4H-silicon carbide in P6_3mc, no. 186, boron at the carbon position, ground-state structure at each charge state q | HSE06 hybrid DFT (remark: not checked against measurements) | change in defect formation energy at -1.5% volumetric strain under hydrostatic deformation, charge state +1, Fermi level at the VBM: 102 meV | change in defect formation energy at +1.5% volumetric strain under hydrostatic deformation, charge state +1, Fermi level at the VBM: -101 meV | formation enthalpy change of the defect in charge state +1 with -2% equibiaxial strain in the (001) plane, Fermi energy at the valence-band edge: 146 meV | change in defect formation energy at -1% strain under uniaxial stress along [100] for charge state +1, most favorable orientation, Fermi level at the VBM: 81 meV | change in defect formation energy at +1% strain under uniaxial stress along [100] for charge state +1, most favorable orientation, Fermi level at the VBM: 13 meV
aluminum, substitutional vanadium atom | DFT (PBEsol) (remark: this method missed its lab check) | ΔE_f at a hydrostatic volume change ΔV/V_0 = -1.5%: -48 meV | ΔE_f at a hydrostatic volume change ΔV/V_0 = +1.5%: 49 meV | formation energy relative to the unstrained crystal at -2% biaxial strain in the (111) plane: -79 meV | formation energy relative to the unstrained crystal at +2% biaxial strain in the (111) plane: 79 meV | ΔE_f at -1% strain under uniaxial stress along [100]: -9 meV | ΔE_f at +1% strain under uniaxial stress along [100]: 10 meV
Cu2O in Pn-3m, interstitial H, in its lowest form at each charge | HSE06 hybrid DFT (remark: the supercell may bias an open shell's anisotropy; not checked against measurements) | formation energy change ΔE_form of the defect in charge state 0 for a -1.5% hydrostatic change in cell volume: 26 meV | formation energy change ΔE_form of the defect in charge state 0 for a +1.5% hydrostatic change in cell volume: -28 meV | formation energy relative to the unstrained crystal at -2% biaxial strain in the (001) plane, most stable orientation, defect charge 0: -51 meV | formation energy relative to the unstrained crystal at +2% biaxial strain in the (001) plane, most stable orientation, defect charge 0: -43 meV | E_form(ε = -1%) − E_form(ε = 0), uniaxial σ ∥ [110], q = 0, lowest-energy orientation: -9 meV | E_form(ε = +1%) − E_form(ε = 0), uniaxial σ ∥ [110], q = 0, lowest-energy orientation: -8 meV
monoclinic zirconia, complex formed by a zirconium vacancy and hydrogen at an interstitial site, ground-state structure at each charge state q | HSE06 hybrid DFT (remark: not checked against measurements) | change in defect formation energy at -1.5% volumetric strain under hydrostatic deformation, charge state -3, Fermi level at the VBM: 120 meV | change in defect formation energy at +1.5% volumetric strain under hydrostatic deformation, charge state -3, Fermi level at the VBM: -96 meV | formation enthalpy change of the defect in charge state -3 with -2% equibiaxial strain in the (001) plane, Fermi energy at the valence-band edge: 436 meV | formation enthalpy change of the defect in charge state -3 with +2% equibiaxial strain in the (001) plane, Fermi energy at the valence-band edge: -376 meV | change in defect formation energy at -1% strain under uniaxial stress along [100], charge state -3, Fermi level at the VBM: 139 meV | change in defect formation energy at +1% strain under uniaxial stress along [100], charge state -3, Fermi level at the VBM: -145 meV
bixbyite indium oxide, complex formed by magnesium at the indium position and an oxygen vacancy, ground-state structure at each charge state q | HSE06 hybrid DFT (remark: the supercell may bias an open shell's anisotropy; not checked against measurements) | change in defect formation energy at -1.5% volumetric strain under hydrostatic deformation, charge state +2, Fermi level at the VBM: -27 meV | change in defect formation energy at +1.5% volumetric strain under hydrostatic deformation, charge state +2, Fermi level at the VBM: 10 meV | ΔE_f at -2% biaxial strain in the (001) plane, lowest-energy defect orientation, q = +2, E_F = E_VBM: -122 meV | ΔE_f at +2% biaxial strain in the (001) plane, lowest-energy defect orientation, q = +2, E_F = E_VBM: -14 meV | change in defect formation energy at -1% strain under uniaxial stress along [110] for charge state +2, most favorable orientation, Fermi level at the VBM: -50 meV | change in defect formation energy at +1% strain under uniaxial stress along [110] for charge state +2, most favorable orientation, Fermi level at the VBM: -31 meV
beta-silicon nitride, native silicon interstitial, ground-state structure at each charge state q | HSE06 hybrid DFT (remark: the spin is unsure; not checked against measurements) | formation energy change ΔE_form of the defect in charge state 0 for a -1.5% hydrostatic change in cell volume: 123 meV | formation energy change ΔE_form of the defect in charge state 0 for a +1.5% hydrostatic change in cell volume: -125 meV | change in defect formation energy at -2% biaxial strain in the (001) plane for charge state 0: 287 meV | change in defect formation energy at +2% biaxial strain in the (001) plane for charge state 0: -270 meV | E_form(ε = -1%) − E_form(ε = 0), uniaxial σ ∥ [100], q = 0, lowest-energy orientation: -62 meV | E_form(ε = +1%) − E_form(ε = 0), uniaxial σ ∥ [100], q = 0, lowest-energy orientation: -137 meV
α-Al2O3 in R-3c, Mn on Al's site, in its lowest form at each charge | HSE06 hybrid DFT (remark: the supercell may bias an open shell's anisotropy; not checked against measurements) | change in defect formation energy at -1.5% volumetric strain under hydrostatic deformation, charge state +1, Fermi level at the VBM: 33 meV | change in defect formation energy at +1.5% volumetric strain under hydrostatic deformation, charge state +1, Fermi level at the VBM: -31 meV | formation enthalpy change of the defect in charge state +1 with -2% equibiaxial strain in the (001) plane, Fermi energy at the valence-band edge: 116 meV | formation enthalpy change of the defect in charge state +1 with +2% equibiaxial strain in the (001) plane, Fermi energy at the valence-band edge: 94 meV | change in defect formation energy at -1% strain under uniaxial stress along [100] for charge state +1, most favorable orientation, Fermi level at the VBM: 22 meV | change in defect formation energy at +1% strain under uniaxial stress along [100] for charge state +1, most favorable orientation, Fermi level at the VBM: 18 meV
gallium arsenide, phosphorus at the gallium position, ground-state structure at each charge state q | HSE06 hybrid DFT (remark: the same atoms are lower as another defect) | formation energy change ΔE_form of the defect in charge state 0 for a -1.5% hydrostatic change in cell volume: -9 meV | formation energy change ΔE_form of the defect in charge state 0 for a +1.5% hydrostatic change in cell volume: 4 meV | formation energy relative to the unstrained crystal at -2% biaxial strain in the (001) plane, most stable orientation, defect charge 0: -27 meV | formation energy relative to the unstrained crystal at +2% biaxial strain in the (001) plane, most stable orientation, defect charge 0: -5 meV | E_form(ε = -1%) − E_form(ε = 0), uniaxial σ ∥ [110], q = 0, lowest-energy orientation: -32 meV | E_form(ε = +1%) − E_form(ε = 0), uniaxial σ ∥ [110], q = 0, lowest-energy orientation: -28 meV
aluminum arsenide, complex formed by an arsenic vacancy and hydrogen at an interstitial site, ground-state structure at each charge state q | HSE06 hybrid DFT (remark: not checked against measurements) | formation energy change ΔE_form of the defect in charge state 0 for a -1.5% hydrostatic change in cell volume: -132 meV | formation energy change ΔE_form of the defect in charge state 0 for a +1.5% hydrostatic change in cell volume: 118 meV | formation energy relative to the unstrained crystal at -2% biaxial strain in the (001) plane, most stable orientation, defect charge 0: -544 meV | formation energy relative to the unstrained crystal at +2% biaxial strain in the (001) plane, most stable orientation, defect charge 0: 0 meV | E_form(ε = -1%) − E_form(ε = 0), uniaxial σ ∥ [110], q = 0, lowest-energy orientation: -136 meV | E_form(ε = +1%) − E_form(ε = 0), uniaxial σ ∥ [110], q = 0, lowest-energy orientation: -1 meV
silicon, complex formed by a substitutional zinc atom and oxygen at an interstitial site, ground-state structure at each charge state q | HSE06 hybrid DFT (remark: the pair may not be bound) | change in defect formation energy at -1.5% volumetric strain under hydrostatic deformation, charge state -2, Fermi level at the VBM: 119 meV | change in defect formation energy at +1.5% volumetric strain under hydrostatic deformation, charge state -2, Fermi level at the VBM: -122 meV | change in defect formation energy at -1% strain under uniaxial stress along [110] for charge state -2, most favorable orientation, Fermi level at the VBM: -150 meV | change in defect formation energy at +1% strain under uniaxial stress along [110] for charge state -2, most favorable orientation, Fermi level at the VBM: -178 meV
argutite (germanium dioxide), molybdenum at the germanium position, ground-state structure at each charge state q | HSE06 hybrid DFT (remark: the supercell may bias an open shell's anisotropy; not checked against measurements) | formation energy change ΔE_form of the defect in charge state 0 for a -1.5% hydrostatic change in cell volume: 151 meV | formation energy change ΔE_form of the defect in charge state 0 for a +1.5% hydrostatic change in cell volume: -140 meV | change in defect formation energy at -2% biaxial strain in the (001) plane for charge state 0: 190 meV | change in defect formation energy at +2% biaxial strain in the (001) plane for charge state 0: -112 meV | strain-induced shift in formation energy for charge state q = 0, uniaxial stress along [100], ε = -1%: 21 meV | strain-induced shift in formation energy for charge state q = 0, uniaxial stress along [100], ε = +1%: -21 meV
CuAu-I ordered InGaAs2 in P-4m2, W on Ga's site, an ordered alloy, in its lowest form at each charge | HSE06 hybrid DFT (remark: not checked against measurements) | change in defect formation energy at -1.5% volumetric strain under hydrostatic deformation, charge state +1, Fermi level at the VBM: 27 meV | change in defect formation energy at +1.5% volumetric strain under hydrostatic deformation, charge state +1, Fermi level at the VBM: -25 meV | formation enthalpy change of the defect in charge state +1 with -2% equibiaxial strain in the (001) plane, Fermi energy at the valence-band edge: 120 meV | formation enthalpy change of the defect in charge state +1 with +2% equibiaxial strain in the (001) plane, Fermi energy at the valence-band edge: -77 meV | ΔE_form (-1% strain, uniaxial stress ∥ [100] of tetragonal cell, q = +1, E_F at VBM): 67 meV | ΔE_form (+1% strain, uniaxial stress ∥ [100] of tetragonal cell, q = +1, E_F at VBM): 6 meV
FeSi-type cobalt monosilicide, gold at the cobalt position | DFT (PBEsol) (remark: not checked against measurements) | ΔE_f at a hydrostatic volume change ΔV/V_0 = -1.5%: 216 meV | ΔE_f at a hydrostatic volume change ΔV/V_0 = +1.5%: -206 meV | formation energy relative to the unstrained crystal at -2% biaxial strain in the (001) plane: 361 meV | formation energy relative to the unstrained crystal at +2% biaxial strain in the (001) plane: -324 meV | ΔE_f at -1% strain under uniaxial stress along [100]: 63 meV | ΔE_f at +1% strain under uniaxial stress along [100]: -60 meV
monoclinic hafnium oxide, complex formed by tin at the hafnium position and an oxygen vacancy, ground-state structure at each charge state q | HSE06 hybrid DFT (remark: not checked against measurements) | formation energy change ΔE_form of the defect in charge state 0 for a -1.5% hydrostatic change in cell volume: -27 meV | formation energy change ΔE_form of the defect in charge state 0 for a +1.5% hydrostatic change in cell volume: -20 meV | change in defect formation energy at +2% biaxial strain in the (001) plane for charge state 0: -102 meV | strain-induced shift in formation energy for charge state q = 0, uniaxial stress along [100], ε = -1%: -37 meV | strain-induced shift in formation energy for charge state q = 0, uniaxial stress along [100], ε = +1%: 28 meV
low quartz (silica), complex formed by arsenic at the silicon position and an oxygen vacancy, ground-state structure at each charge state q | HSE06 hybrid DFT (remark: the supercell may bias an open shell's anisotropy; not checked against measurements) | formation energy change ΔE_form of the defect in charge state 0 for a -1.5% hydrostatic change in cell volume: -6 meV | formation energy change ΔE_form of the defect in charge state 0 for a +1.5% hydrostatic change in cell volume: 5 meV | change in defect formation energy at -2% biaxial strain in the (001) plane for charge state 0: -36 meV | E_form(ε = -1%) − E_form(ε = 0), uniaxial σ ∥ [100], q = 0, lowest-energy orientation: -15 meV | E_form(ε = +1%) − E_form(ε = 0), uniaxial σ ∥ [100], q = 0, lowest-energy orientation: -1 meV
wurtzite GaN in P63mc, B on Ga's site next to a vacancy of N, in its lowest form at each charge | HSE06 hybrid DFT (remark: not checked against measurements) | change in defect formation energy at -1.5% volumetric strain under hydrostatic deformation, charge state +3, Fermi level at the VBM: 6 meV | change in defect formation energy at +1.5% volumetric strain under hydrostatic deformation, charge state +3, Fermi level at the VBM: -16 meV | formation enthalpy change of the defect in charge state +3 with -2% equibiaxial strain in the (001) plane, Fermi energy at the valence-band edge: 261 meV | formation enthalpy change of the defect in charge state +3 with +2% equibiaxial strain in the (001) plane, Fermi energy at the valence-band edge: 49 meV | change in defect formation energy at -1% strain under uniaxial stress along [100] for charge state +3, most favorable orientation, Fermi level at the VBM: 99 meV | change in defect formation energy at +1% strain under uniaxial stress along [100] for charge state +3, most favorable orientation, Fermi level at the VBM: 20 meV
zinc-blende SiGe, germanium vacancy, ordered alloy, ground-state structure in each charge state | HSE06 hybrid DFT (remark: the same atoms are lower as another defect; the spin is unsure; not checked against measurements) | formation energy change ΔE_form of the defect in charge state 0 for a -1.5% hydrostatic change in cell volume: -218 meV | formation energy change ΔE_form of the defect in charge state 0 for a +1.5% hydrostatic change in cell volume: 190 meV | formation energy relative to the unstrained crystal at -2% biaxial strain in the (001) plane, most stable orientation, defect charge 0: -914 meV | formation energy relative to the unstrained crystal at +2% biaxial strain in the (001) plane, most stable orientation, defect charge 0: 78 meV | E_form(ε = -1%) − E_form(ε = 0), uniaxial σ ∥ [110], q = 0, lowest-energy orientation: -205 meV | E_form(ε = +1%) − E_form(ε = 0), uniaxial σ ∥ [110], q = 0, lowest-energy orientation: 22 meV
A-type lanthanum oxide, complex formed by aluminum at the lanthanum position and hydrogen at an interstitial site, ground-state structure at each charge state q | HSE06 hybrid DFT (remark: not checked against measurements) | change in defect formation energy at -1.5% volumetric strain under hydrostatic deformation, charge state -1, Fermi level at the VBM: -17 meV | change in defect formation energy at +1.5% volumetric strain under hydrostatic deformation, charge state -1, Fermi level at the VBM: -12 meV | formation enthalpy change of the defect in charge state -1 with -2% equibiaxial strain in the (001) plane, Fermi energy at the valence-band edge: -391 meV | formation enthalpy change of the defect in charge state -1 with +2% equibiaxial strain in the (001) plane, Fermi energy at the valence-band edge: 143 meV | change in defect formation energy at -1% strain under uniaxial stress along [100] for charge state -1, most favorable orientation, Fermi level at the VBM: -75 meV | change in defect formation energy at +1% strain under uniaxial stress along [100] for charge state -1, most favorable orientation, Fermi level at the VBM: -22 meV
rutile tin dioxide in P4_2/mnm, no. 136, fluorine at the oxygen position, ground-state structure at each charge state q | HSE06 hybrid DFT (remark: not checked against measurements) | change in defect formation energy at -1.5% volumetric strain under hydrostatic deformation, charge state +1, Fermi level at the VBM: 15 meV | change in defect formation energy at +1.5% volumetric strain under hydrostatic deformation, charge state +1, Fermi level at the VBM: -18 meV | formation enthalpy change of the defect in charge state +1 with -2% equibiaxial strain in the (001) plane, Fermi energy at the valence-band edge: -17 meV | formation enthalpy change of the defect in charge state +1 with +2% equibiaxial strain in the (001) plane, Fermi energy at the valence-band edge: -18 meV | change in defect formation energy at -1% strain under uniaxial stress along [100], charge state +1, Fermi level at the VBM: -3 meV | change in defect formation energy at +1% strain under uniaxial stress along [100], charge state +1, Fermi level at the VBM: -3 meV
IGZO in P2/m, no. 10, zinc-on-indium antisite defect, ordered cation sublattice, most stable configuration taken separately for each charge state | HSE06 hybrid DFT (remark: the supercell may bias an open shell's anisotropy; not checked against measurements) | formation energy change ΔE_form of the defect in charge state 0 for a -1.5% hydrostatic change in cell volume: -78 meV | formation energy change ΔE_form of the defect in charge state 0 for a +1.5% hydrostatic change in cell volume: 70 meV | change in defect formation energy at -2% biaxial strain in the (001) plane for charge state 0: -231 meV | change in defect formation energy at +2% biaxial strain in the (001) plane for charge state 0: 154 meV | strain-induced shift in formation energy for charge state q = 0, uniaxial stress along [100], ε = -1%: -18 meV | strain-induced shift in formation energy for charge state q = 0, uniaxial stress along [100], ε = +1%: 12 meV
fcc Ir in Fm-3m, Au on Ir's site | DFT (PBEsol) (remark: this method missed its lab check) | ΔE_f at a hydrostatic volume change ΔV/V_0 = -1.5%: 97 meV | ΔE_f at a hydrostatic volume change ΔV/V_0 = +1.5%: -98 meV | formation energy relative to the unstrained crystal at -2% biaxial strain in the (111) plane: 170 meV | formation energy relative to the unstrained crystal at +2% biaxial strain in the (111) plane: -217 meV | ΔE_f at -1% strain under uniaxial stress along [100]: 25 meV | ΔE_f at +1% strain under uniaxial stress along [100]: -31 meV
zinc-blende InP in F-43m, P on In's site, in its lowest form at each charge | HSE06 hybrid DFT | formation energy change ΔE_form of the defect in charge state 0 for a -1.5% hydrostatic change in cell volume: -82 meV | formation energy change ΔE_form of the defect in charge state 0 for a +1.5% hydrostatic change in cell volume: 72 meV | formation energy relative to the unstrained crystal at -2% biaxial strain in the (001) plane, most stable orientation, defect charge 0: -112 meV | formation energy relative to the unstrained crystal at +2% biaxial strain in the (001) plane, most stable orientation, defect charge 0: 80 meV | E_form(ε = -1%) − E_form(ε = 0), uniaxial σ ∥ [110], q = 0, lowest-energy orientation: -57 meV | E_form(ε = +1%) − E_form(ε = 0), uniaxial σ ∥ [110], q = 0, lowest-energy orientation: -11 meV
aluminum nitride, complex formed by silicon at the aluminum position and a native nitrogen interstitial, ground-state structure at each charge state q | HSE06 hybrid DFT (remark: not checked against measurements) | change in defect formation energy at -1.5% volumetric strain under hydrostatic deformation, charge state +1, Fermi level at the VBM: 148 meV | change in defect formation energy at +1.5% volumetric strain under hydrostatic deformation, charge state +1, Fermi level at the VBM: -142 meV | formation enthalpy change of the defect in charge state +1 with -2% equibiaxial strain in the (001) plane, Fermi energy at the valence-band edge: 208 meV | formation enthalpy change of the defect in charge state +1 with +2% equibiaxial strain in the (001) plane, Fermi energy at the valence-band edge: -262 meV | change in defect formation energy at -1% strain under uniaxial stress along [100] for charge state +1, most favorable orientation, Fermi level at the VBM: -56 meV | change in defect formation energy at +1% strain under uniaxial stress along [100] for charge state +1, most favorable orientation, Fermi level at the VBM: -94 meV
platinum, substitutional titanium atom | DFT (PBEsol) (remark: this method missed its lab check) | ΔE_f at a hydrostatic volume change ΔV/V_0 = -1.5%: -24 meV | ΔE_f at a hydrostatic volume change ΔV/V_0 = +1.5%: 20 meV | formation energy relative to the unstrained crystal at -2% biaxial strain in the (111) plane: 17 meV | formation energy relative to the unstrained crystal at +2% biaxial strain in the (111) plane: 67 meV | ΔE_f at -1% strain under uniaxial stress along [100]: -2 meV | ΔE_f at +1% strain under uniaxial stress along [100]: 3 meV
ZnTe in F-43m, interstitial H, in its lowest form at each charge | HSE06 hybrid DFT (remark: not checked against measurements) | change in defect formation energy at -1.5% volumetric strain under hydrostatic deformation, charge state +1, Fermi level at the VBM: 86 meV | change in defect formation energy at +1.5% volumetric strain under hydrostatic deformation, charge state +1, Fermi level at the VBM: -84 meV | ΔE_f at +2% biaxial strain in the (001) plane, lowest-energy defect orientation, q = +1, E_F = E_VBM: -16 meV | change in defect formation energy at -1% strain under uniaxial stress along [110] for charge state +1, most favorable orientation, Fermi level at the VBM: 67 meV | change in defect formation energy at +1% strain under uniaxial stress along [110] for charge state +1, most favorable orientation, Fermi level at the VBM: -11 meV
sphalerite (zinc sulfide), aluminum at the zinc position, ground-state structure at each charge state q | HSE06 hybrid DFT (remark: not checked against measurements) | change in defect formation energy at -1.5% volumetric strain under hydrostatic deformation, charge state +1, Fermi level at the VBM: 15 meV | change in defect formation energy at +1.5% volumetric strain under hydrostatic deformation, charge state +1, Fermi level at the VBM: -15 meV | formation enthalpy change of the defect in charge state +1 with -2% equibiaxial strain in the (001) plane, Fermi energy at the valence-band edge: 74 meV | formation enthalpy change of the defect in charge state +1 with +2% equibiaxial strain in the (001) plane, Fermi energy at the valence-band edge: 78 meV | change in defect formation energy at -1% strain under uniaxial stress along [110], charge state +1, Fermi level at the VBM: 46 meV | change in defect formation energy at +1% strain under uniaxial stress along [110], charge state +1, Fermi level at the VBM: 21 meV
orthorhombic nickel monosilicide in Pnma, no. 62, aluminum at the nickel position | DFT (PBEsol) (remark: not checked against measurements) | ΔE_f at a hydrostatic volume change ΔV/V_0 = -1.5%: 122 meV | ΔE_f at a hydrostatic volume change ΔV/V_0 = +1.5%: -120 meV | formation energy relative to the unstrained crystal at -2% biaxial strain in the (001) plane: 201 meV | formation energy relative to the unstrained crystal at +2% biaxial strain in the (001) plane: -233 meV | ΔE_f at -1% strain under uniaxial stress along [100]: 4 meV | ΔE_f at +1% strain under uniaxial stress along [100]: -9 meV
HZO in Pc, no. 7, complex formed by fluorine at the oxygen position and an oxygen vacancy, ordered alloy, ground-state structure in each charge state | HSE06 hybrid DFT (remark: not checked against measurements) | change in defect formation energy at -1.5% volumetric strain under hydrostatic deformation, charge state -3, Fermi level at the VBM: 143 meV | change in defect formation energy at +1.5% volumetric strain under hydrostatic deformation, charge state -3, Fermi level at the VBM: -129 meV | formation enthalpy change of the defect in charge state -3 with -2% equibiaxial strain in the (001) plane, Fermi energy at the valence-band edge: -39 meV | formation enthalpy change of the defect in charge state -3 with +2% equibiaxial strain in the (001) plane, Fermi energy at the valence-band edge: -42 meV | change in defect formation energy at -1% strain under uniaxial stress along [100], charge state -3, Fermi level at the VBM: -115 meV | change in defect formation energy at +1% strain under uniaxial stress along [100], charge state -3, Fermi level at the VBM: 102 meV
ruthenium, substitutional silicon atom | DFT (PBEsol) (remark: this method missed its lab check) | ΔE_f at a hydrostatic volume change ΔV/V_0 = -1.5%: -31 meV | ΔE_f at a hydrostatic volume change ΔV/V_0 = +1.5%: 25 meV | formation energy relative to the unstrained crystal at -2% biaxial strain in the (001) plane: -124 meV | formation energy relative to the unstrained crystal at +2% biaxial strain in the (001) plane: 51 meV | ΔE_f at -1% strain under uniaxial stress along [100]: -22 meV | ΔE_f at +1% strain under uniaxial stress along [100]: 12 meV
fluorite-type CoSi2 in Fm-3m, Al on Co's site | DFT (PBEsol) (remark: not checked against measurements) | ΔE_f at a hydrostatic volume change ΔV/V_0 = -1.5%: 195 meV | ΔE_f at a hydrostatic volume change ΔV/V_0 = +1.5%: -193 meV | formation energy relative to the unstrained crystal at -2% biaxial strain in the (001) plane: 182 meV | formation energy relative to the unstrained crystal at +2% biaxial strain in the (001) plane: -234 meV | ΔE_f at -1% strain under uniaxial stress along [100]: 28 meV | ΔE_f at +1% strain under uniaxial stress along [100]: -33 meV
fcc cobalt, substitutional iron atom | RPBE (remark: this method missed its lab check) | ΔE_f at a hydrostatic volume change ΔV/V_0 = -1.5%: 19 meV | ΔE_f at a hydrostatic volume change ΔV/V_0 = +1.5%: -19 meV | formation energy relative to the unstrained crystal at -2% biaxial strain in the (111) plane: 37 meV | formation energy relative to the unstrained crystal at +2% biaxial strain in the (111) plane: -37 meV | ΔE_f at -1% strain under uniaxial stress along [100]: 3 meV | ΔE_f at +1% strain under uniaxial stress along [100]: -4 meV
diamond (carbon), substitutional chlorine atom, ground-state structure at each charge state q | HSE06 hybrid DFT (remark: the spin is unsure) | formation energy change ΔE_form of the defect in charge state 0 for a -1.5% hydrostatic change in cell volume: 520 meV | formation energy change ΔE_form of the defect in charge state 0 for a +1.5% hydrostatic change in cell volume: -512 meV | formation energy relative to the unstrained crystal at -2% biaxial strain in the (001) plane, most stable orientation, defect charge 0: 1132 meV | formation energy relative to the unstrained crystal at +2% biaxial strain in the (001) plane, most stable orientation, defect charge 0: -1311 meV | E_form(ε = -1%) − E_form(ε = 0), uniaxial σ ∥ [110], q = 0, lowest-energy orientation: 243 meV | E_form(ε = +1%) − E_form(ε = 0), uniaxial σ ∥ [110], q = 0, lowest-energy orientation: -397 meV